Within r²SCAN+SOC, aluminum replacing gallium in Zr4GaSb in P4/mcc, no. 124 (1 of 4 replaced) is found to have a near-Fermi-level density of states (DOS, window half-width ≈ 0.4 eV) of 0.639 states/eV per atom. Within HSE06, Sc3Cu4Ge4 in C2/m, no. 12 is found to have a near-Fermi-level density of states (DOS, window half-width ≈ 0.4 eV) of 0.181 states/eV per atom. Within r²SCAN-L, a neutral vacant platinum site (8-fold site) in Ca2TaPt3Ge4 in P-4m2, no. 115 (supercell of 30 atoms) is found to have a near-Fermi-level density of states (DOS, window half-width ≈ 0.4 eV) of 0.441 states/eV per atom. Within r2SCAN, AuCuSi2 in P2/m, no. 10 is found to have a near-Fermi-level density of states (DOS, window half-width ≈ 0.4 eV) of 0.147 states/eV per atom. Zr2TiMnS6 in R3, no. 146 was studied in PBEsol, where its near-Fermi-level density of states (DOS, window half-width ≈ 0.4 eV) equals 0.499 states/eV per atom, its spin polarisation near the Fermi level equals -18.34 % and its largest local magnetic moment (spin contribution) equals 3.655 Bohr magnetons. Tantalum replacing yttrium in YIr2 in P6_3/mmc, no. 194 (x_Ta = 8.33%) was studied in LDA, where its near-Fermi-level density of states (DOS, window half-width ≈ 0.4 eV) equals 0.677 states/eV per atom. Within TM, gold replacing nickel (12-fold site) in LaNi6Cu6 in C2/m, no. 12 (1 of 12 replaced) is found to have a near-Fermi-level density of states (DOS, window half-width ≈ 0.4 eV) of 0.777 states/eV per atom. Within HSEsol, SmCoSi3 in Fmm2, no. 42 is found to have a near-Fermi-level density of states (DOS, window half-width ≈ 0.4 eV) of 0.353 states/eV per atom and a largest local magnetic moment (spin contribution) of 5.295 Bohr magnetons. Within OFR2, niobium replacing titanium in TiV2Sn in P4_2/mmc, no. 131 (x_Nb = 12.5%) (remark: doubtful: the cells may differ in a second way, such as a distortion that only some of them made, so their differences needn't come from the stated change) is found to have a near-Fermi-level density of states (DOS, window half-width ≈ 0.4 eV) of 1.340 states/eV per atom. Within OFR2, Y4AsSe3 in Pm-3m, no. 221 is found to have a near-Fermi-level density of states (DOS, window half-width ≈ 0.4 eV) of 0.438 states/eV per atom. Within HISS, ordered Sn0.125Ge0.75Si0.125 in Cm, no. 8 is found to have a near-Fermi-level density of states (DOS, window half-width ≈ 0.4 eV) of 0.007 states/eV per atom. Within r2SCAN, Co substituting for Pd in FePtPdCu in I-4m2 (1 in 8) is found to have a near-Fermi-level density of states (DOS, window half-width ≈ 0.4 eV) of 0.414 states/eV per atom, a spin polarisation near the Fermi level of -41.31 %, a total spin moment per cell of 33.08 Bohr magnetons and a largest local magnetic moment (spin contribution) of 3.449 Bohr magnetons. Within r2SCAN, a neutral vacant chromium site in FrCrN2 in Fd-3m, no. 227 (supercell of 32 atoms) is found to have a near-Fermi-level density of states (DOS, window half-width ≈ 0.4 eV) of 0.185 states/eV per atom. Within PBEsol, a neutral Ir vacancy in Ru3IrCu2Al6 in P4/mmm (48-atom cell) is found to have a near-Fermi-level density of states (DOS, window half-width ≈ 0.4 eV) of 0.482 states/eV per atom. Within HSE06, a neutral vacant boron site in Ir3B2 in Fdd2, no. 43 (supercell of 30 atoms) is found to have a near-Fermi-level density of states (DOS, window half-width ≈ 0.4 eV) of 0.446 states/eV per atom. Within HISS, a neutral calcium-on-bismuth antisite defect in Ca2GaBi4 in I4/mmm, no. 139 (supercell of 28 atoms) is found to have a near-Fermi-level density of states (DOS, window half-width ≈ 0.4 eV) of 0.304 states/eV per atom. Within SOGGA11, a neutral vacant antimony site in UAsSb in P4/nmm, no. 129 (supercell of 24 atoms) is found to have a near-Fermi-level density of states (DOS, window half-width ≈ 0.4 eV) of 1.989 states/eV per atom and a largest local magnetic moment (spin contribution) of 1.653 Bohr magnetons. AgInSeTe in R3m, no. 160 was studied in r2SCAN, where its near-Fermi-level density of states (DOS, window half-width ≈ 0.4 eV) equals 0.252 states/eV per atom. Within PBEsol, a neutral silver-on-copper antisite defect (site 1 of 3) in CaAg2Cu9 in C2/m, no. 12 (supercell of 36 atoms) is found to have a near-Fermi-level density of states (DOS, window half-width ≈ 0.4 eV) of 0.325 states/eV per atom. Cs2Lu2Bi2S in I4/mmm, no. 139 was studied in PBEsol, where its near-Fermi-level density of states (DOS, window half-width ≈ 0.4 eV) equals 0.275 states/eV per atom. A neutral scandium-on-hafnium antisite defect (site 1 of 3) in ScHf5N6 in C2/m, no. 12 (supercell of 36 atoms) was studied in HSE06, where its near-Fermi-level density of states (DOS, window half-width ≈ 0.4 eV) equals 0.246 states/eV per atom. A neutral vacant oxygen site (site 4 of 5) in NbTi5O12 in C2/m, no. 12 (supercell of 36 atoms) was studied in HISS, where its near-Fermi-level density of states (DOS, window half-width ≈ 0.4 eV) equals 0.271 states/eV per atom. A neutral vacant calcium site in CaScGa in P4/nmm, no. 129 (supercell of 24 atoms) was studied in vdW-DF-cx, where its near-Fermi-level density of states (DOS, window half-width ≈ 0.4 eV) equals 0.878 states/eV per atom. Within AM05, RhCoZnGa in F-43m, no. 216 is found to have a near-Fermi-level density of states (DOS, window half-width ≈ 0.4 eV) of 0.638 states/eV per atom.